First-principles data

Within DD-r2SCAN, a vacancy of Al in zinc-blende AlAs (F-43m) (net spin 2 μB at charge +1 and 3 μB at charge 0, in a metastable form at charge +1) (remark: the same atoms are lower as another defect; may be a broken-symmetry spin state; the spin is unsure; such values missed their lab check) is found to have a relaxation energy (charge +1, from the geometry of charge 0) of 0.20 eV, a Huang Rhys factor (charge +1, from the geometry of charge 0) of 16, an effective phonon energy (charge +1, along the +1/0 configuration coordinate) of 11 meV, a relaxation energy (charge 0, from the geometry of charge +1) of 0.22 eV, a Huang Rhys factor (charge 0, from the geometry of charge +1) of 17 and an effective phonon energy (charge 0, along the +1/0 configuration coordinate) of 11 meV.
Ti on the Hf site in ferroelectric orthorhombic HfO2 (charge +1, spin 1/2, about C1 symmetry, nucleus: O with 1 Ti at 1.89 Å and 2 Hf at 2.22 to 2.52 Å, 2.29 Å from the atom with the most spin) was studied in DFT-HSE06 (remark: a lower, rearranged state exists; the electron may be partly the host's own), where its principal ¹⁷O hyperfine value (smallest in size) equals 14.9 MHz, its principal ¹⁷O hyperfine value (middle in size) equals 16.1 MHz, its principal ¹⁷O hyperfine value (largest in size) equals -164 MHz and its core-polarization part of the isotropic ¹⁷O hyperfine coupling equals 52.6 MHz.
A gain peak (mostly the rock of CH3 bonded to O) in the infrared difference spectrum (after less before, reacting groups only, field normal to the surface, 20 cm-1 line width) of the step O-H* + SiPh(OMe)3 → O-SiPh(OMe)2* + MeOH on hydroxylated α-Al2O3(0001), with 15.3 bridging OH per nm² (1.4 nm² cell) was studied in r2SCAN+rVV10 (remark: such values missed their lab check in r2SCAN+rVV10; the product may have lower forms), where its harmonic wavenumber equals 1207 cm-1.
An O atom (bonded to 3 In and 1 Ga; 3.76 Å from the defect) at an O vacancy holding two H (charge 0; as two H on metals; the missing O was bonded to 2 Ga and 1 Zn; nearest metals Ga at 1.6 Å, Ga at 2.1 Å, Zn at 2.1 Å, Ga at 3.2 Å and In at 3.5 Å) in a-InGaZnO (In:Ga:Zn = 10:1:1) was studied in HSE06 on r2SCAN geometries (remark: such values missed their lab check; a learned potential made the glass; includes a lasting rearrangement of the glass; the sign means little, as η is near 1), where its quadrupole coupling C_Q of ¹⁷O equals -2.60 MHz.
Within rev-vdW-DF2, the band of the twist of SiH2 bonded to two O (mixed with the bend of OH bonded to two Zn; one mode per cell) at the reacting site after the step O-H* + O-SiH2(NHtBu)* → (O)2SiH2* + tBuNH2 (earlier: SiH2(NHtBu)2 binds at O-H and loses NHtBu as tBuNH2) on amorphous InGaZnO4 with 6.9 OH per nm² (1.2 nm² cell) (remark: such values missed their lab check in r2SCAN+rVV10; one small patch, and a learned potential made the glass; the product may have lower forms) is found to have a harmonic wavenumber of 713 cm-1.
Within r2SCAN+rVV10, the etch step (*O)SiF3 + HF(g) + HF(g) → *OH + HF(g) + SiF4(g) (HF breaking the last Si-O back bond, with a second HF as the proton's relay; once the site has reacted with 2 HF) on α-quartz SiO2(10-10) at 7.6 vicinal silanol groups/nm² (1.31 nm² cell) is found to have a zero-point correction to the co-adsorption energy of both molecules before reaction of 0.17 eV and a zero-point correction to the reaction energy (from the separated reactants to the separated products) of 0.08 eV.
An O atom (bonded to 4 In; 3.34 Å from the defect) at an O vacancy with one H 2.3 Å away (charge -1; as H on metal; the missing O was bonded to 1 In and 2 Zn; the metals nearest to the vacant site are Zn at 1.5 Å, Zn at 1.6 Å, In at 1.8 Å, In at 3.0 Å and In at 3.7 Å) in indium zinc oxide (amorphous, 5 In per 1 Zn) was studied in LAK on r2SCAN geometries (remark: such values missed their lab check; a learned potential made the glass; it may ionize in a larger cell; metals trap two of the electrons, and in HSE06 such forms are almost never as stable as charge +1), where its quadrupole coupling C_Q of ¹⁷O equals 1.89 MHz.
Within PBEsol ΔSCF on r2SCAN+rVV10 geometries, a C atom (bonded to O and 2 C, and to O of the surface) of intact adsorbed hexafluoroacetylacetone (enol) on hydroxylated wurtzite ZnO(0001), with 5.6 bridging OH per nm² (coverage 0.92 per nm²) (remark: not checked against measurements; the slab has an unscreened polarization field; a bond of the surface opens) is found to have a core-level C 1s binding-energy shift (relative to C bonded to O and 2 C in gaseous Hhfac, 1.31, 1.36 and 1.52 Å from its heavy neighbours) of -2.81 eV.
Within DFT-r2SCAN, t-HfO2:Gd (P42/nmc) with 6.25% Gd on the cation sublattice and 1.56% charge-compensating V_O on the O sublattice (clamped to the polar phase's (111) plane at 0% biaxial strain, in its own lowest orientation, one quasi-random Hf30Gd2O63 cell) (remark: the same calculation in r2SCAN+rVV10 missed its lab check; the tetragonal cell is distorted, and is tetragonal only on average) is found to have an energy relative to the polar Pca21 film of 38.4 meV per formula unit.
wz-ZnO with a cation-site Be concentration of 8.33% ((0001) film at +2% biaxial strain, one quasi-random Zn44Be4O48 cell, lowest unconstrained path found for polarization reversal in 48 formula units) was studied in r2SCAN+rVV10 (remark: not checked against measurements), where its switching barrier equals 54.2 meV per formula unit.
S-doped InSb (F-43m, 2.3×10²⁰ cm⁻³, 1.56% of Sb sites substituted) (periodic array of neutral dopants, at the undoped r2SCAN+rVV10 lattice, no spin-orbit coupling) was studied in LAK on r2SCAN geometries (remark: not checked against measurements; the band is ill-defined at some k-points; the Fermi level is uncertain; the sampled k-points may miss some valleys), where its Fermi level above the conduction band edge equals 0.852 eV.
Within r2SCAN+rVV10, the etch step (*Si)(*SiH)2Si(NH2) + HCl(g) → (*Si)(*SiH)SiCl(NH2) + *SiH2 (HCl breaking the Si-Si chain bond) on H/Si(110) at a coverage of one H on every top-layer Si atom (1.25 nm² cell) is found to have a change in the cell's outward dipole (at the transition state, from the surface before the step) of -0.63 e Å, a Hirshfeld charge of the reacting Cl atom (at the transition state) of -0.33 e, a Hirshfeld charge of the reacting H atom (at the transition state) of -0.05 e and a change in the cell's outward dipole (with the products adsorbed, from the surface before the step) of -0.19 e Å.
Within r2SCAN-D4/SMD//B3LYP-D4, the aqueous cleavage of the Ge-O bond of Ge(OGeH3)2(OH)-OGeH3 (a cluster model of GeO2) by H3PO4 (3 further explicit waters, etchant at 1 mol/L, associative path) (remark: this method missed its lab check) is found to have a Gibbs energy barrier at 25 °C (largest rise from the reactants or any minimum reached first) of 32.8 kJ/mol and a log10 of the Eyring rate per bond in s⁻¹ (25 °C, 1 mol/L of etchant) of 7.1.
The reaction Ga-O + NH3 → Ga-NH2 + H-O of one molecule with one Ga-O bond in amorphous-phase Ga2O3 (at one 1.84 Å bond picked as typical, with the attacked Ga bonded to 4 O, and the leaving O to 3 Ga at angles of 114° and 114° to the bond) was studied in PBE0-D3(BJ) on r2SCAN+rVV10 geometries (remark: a learned potential made the glass; the attacked bond doesn't fully break), where its calculated gap of the cell at Γ (at the transition state) equals 4.40 eV and its calculated gap of the cell at Γ (in the product) equals 3.76 eV.
Within LAK + defect scattering theory, interstitial Cl in Al6Re (Cmcm) (remark: not checked against measurements; only the initial slope, as a whole at.% may add far less; a host atom left its site as it relaxed) is found to have a residual resistivity in the dilute limit (averaged over directions) of 42.4 μΩ cm per at.%.
Within rev-vdW-DF2, HCOOH* → CHOH* + O* on Cp-precovered Ru(0001) (1.3 Cp/nm²) (1.59 nm² cell) (remark: this method missed its lab check on clean surfaces' barriers; an adsorbed state may be short-lived) is found to have a reverse activation barrier from the separately adsorbed products of 1.38 eV.
monoclinic (P21/c) ZrO2 with Sr on 6.25% of the cation sites and W on 6.25% of the cation sites (stress-free, one quasi-random Zr28Sr2W2O64 cell) was studied in DFT (LDA), where its mean static permittivity (at fixed strain) equals 21.0, its lowest principal static permittivity (at fixed strain) equals 17.0, its middle principal static permittivity (at fixed strain) equals 22.1 and its highest principal static permittivity (at fixed strain) equals 23.8.
Within ωB97M-V/SMD//B3LYP-D4, the sixth transition state in the aqueous cleavage of the Si-N bond of Si(NH2)3-N(SiH3)2 (a cluster model of silicon nitride) by HF with H3PO4 (3 further explicit waters, etchant at 1 mol/L, its parts already together, associative path; at this point: H transfer) is found to have a Si-N Wiberg bond order (bond to the leaving group) of 0.64, an intrinsic atomic orbital charge on the central Si of 1.70 e and an intrinsic atomic orbital charge on the leaving N of -1.32 e.
AlN in the flat-layer P6_3/mmc-type hexagonal structure (planarity imposed), with Li on 12.5% and P on 12.5% of cation sites (stress-free, one quasi-random Al36Li6P6N48 cell) was studied in DFT (LDA) (remark: the same calculation in HSE06 missed its lab check), where its calculated band gap (counting any defect levels) equals 0.38 eV.
GeTe (R3m) (polar rhombohedral structure, in biaxial tension in (11-20), equal strains in the plane, free along its normal) was studied in DFT-r2SCAN (remark: past the first instability in r2SCAN), where its in-plane normal stress (along [1-100], at the highest stress, positive in tension) equals 5.59 GPa, its in-plane normal stress (perpendicular to [1-100] in the plane, at the highest stress, positive in tension) equals 1.61 GPa, its shortest Ge-Te distance (among the unstrained crystal's neighbours, at the highest stress) equals 2.76 Å and its longest Ge-Te distance (among the unstrained crystal's neighbours, at the highest stress) equals 3.85 Å.
the reaction Al(iPr-amd)I* → Al(iPr-amd)* + I* on Al-terminated Ni2Al3(10-11) (iPr-amd: N,N'-diisopropylacetamidinate) was studied in rev-vdW-DF2 (remark: this method puts whole depositions too far uphill), where its reaction energy (each species adsorbed separately) equals -0.02 eV.
a Ga vacancy near the Al2O3/In0.5Ga0.5As(001) (As-terminated) interface (8.4 Å into the In0.5Ga0.5As from interface 2, the lower As-terminated (001) face of In0.5Ga0.5As against Al2O3, at a site bonded to 4 As) was studied in DFT-HSE06 (remark: one site in one model; this method missed its lab check), where its isotropic As-75 hyperfine coupling of the atom with the most spin (charge state -2) equals 388.0 MHz.
the surface step CHC(O)CC(O)O* + O* → CC(O)CC(O)O* + OH* on the (100) face of iridium was studied in r2SCAN+rVV10//rev-vdW-DF2 (remark: the same calculation in rev-vdW-DF2 missed its lab check; a lower minimum lies just before the saddle), where its activation barrier from the separately adsorbed reactants equals 0.74 eV.
The Zn-Si pair (Zn_Ga–Si_As) in GaAs (charge -1, spin 1/2, about C3v symmetry, nucleus: As with 4 Ga at 2.45 to 2.46 Å, 8.05 Å from the atom with the most spin, mean of 3 alike) was studied in r2SCAN on HSE06 geometries, where its quadrupole coupling eQVzz/h of ⁷⁵As equals -3.38 MHz and its net spin on the atom (in its Voronoi cell) equals 0.013 electrons.
Within ωB97M-V//ωB97X-D3(BJ), gaseous AlCl2(hmds) (name: (bis(trimethylsilyl)amido)dichloroaluminium) is found to have a Al 3p share of the extra electron's orbital in the relaxed anion of 36 %, a Al 3s share of the extra electron's orbital in the relaxed anion of 32 %, a Cl 3p share of the extra electron's orbital in the relaxed anion of 15 %, a share of the extra electron's orbital in the relaxed anion that lies outside the free atoms' occupied shells of 7 % and a root-mean-square radius of the extra electron's orbital in the relaxed anion of 2.0 Å.
Within rev-vdW-DF2//r2SCAN+rVV10, the reaction H2S(g) → SH* + H* (dissociative adsorption) at the two atoms of one dimer (bare As and bare As) on clean InAs(001) β2(2×4) (the dimer is a top one, 2.96 nm² cell) (remark: not checked against measurements) is found to have an adsorption energy before reaction (negative if bound) of -0.56 eV and a reaction energy (from the separated reactants to the product) of 0.16 eV.
Ti(N(CH3)2)2Cl2 adsorbed on Al-terminated Al3Ti(110) precovered with 8.6 C per nm² (1.4 nm² cell) was studied in RPBE//rev-vdW-DF2 (remark: the same calculation in rev-vdW-DF2 missed its lab check on clean surfaces; the surface itself rearranges; the layer rearranges into a lower form than its reference; it may split as it lands; the layer has a lower arrangement that the search missed; may include a further rebuilding of the surface), where its adsorption energy (negative if bound) equals -1.53 eV and its change in adsorption energy from the clean surface (positive if weaker) equals -1.36 eV.
solid Ti(C8H14NO2)2(OtBu)2 (C8H14NO2 has SMILES CC1(C)COC(C(C)(C)[O-])=N1) (molecular crystal, space group P21/c, 4 formula units per primitive cell, hypothetical packing copied from the Zr analogue, an ordered model of a disordered crystal) was studied in rev-vdW-DF2, where its mean Ti-O bond length equals 1.896 Å, its mean Ti-N bond length equals 2.293 Å, its shortest intermolecular C-H contact equals 2.72 Å, its shortest intermolecular H-H contact equals 2.30 Å and its shortest intermolecular O-H contact equals 2.68 Å.
Within HSE06 on r2SCAN+rVV10 geometries, a bilayer of MoSiGeN4 (N-Ge-N-Mo-N-Si-N from the bottom) on MoSiGeN4 (N-Si-N-Mo-N-Ge-N from the bottom) in AbBcBbA CbBaBbC stacking (sites lettered from the bottom, anions in capitals) (remark: not checked against measurements) is found to have a calculated band gap of 1.79 eV.
Within r2SCAN with semicore states, an O atom (bonded to 2 In and 1 Ga at 1.83 to 2.15 Å) in indium gallium oxide (amorphous, 1 In per 2 Ga) (defect-free, quenched sample 5) (remark: such values missed their lab check; a learned potential made the glass) is found to have a quadrupole coupling C_Q of ¹⁷O of 4.67 MHz.
Within PBE0-D3(BJ)/SMD//B3LYP-D4, HCl attack on the Hf-O bond of the cluster Hf(OH)3-OTi(OH)3 representing doped or mixed HfO2, aqueous phase (3 further explicit waters, etchant at 1 mol/L, its parts already together, a path on which the metal first binds the new group) (remark: this method missed its lab check; includes the metal's uptake of water; the metal may hold too few waters; forms with a further bridge, which can be much lower, were left out) is found to have a Gibbs energy of the product complex relative to the separated reactants (25 °C) of -43.8 kJ/mol.
An N atom (bonded to 2 C and Hf) of intact adsorbed Hf(NMe2)4 on hydroxylated MgO(111), with 13.1 bridging OH per nm² (coverage 1.09 per nm²) was studied in PBEsol ΔSCF on r2SCAN+rVV10 geometries (remark: not checked against measurements), where its core-level N 1s binding-energy shift (relative to N bonded to 2 C and Hf in gaseous Hf(NMe2)4) equals -2.51 eV.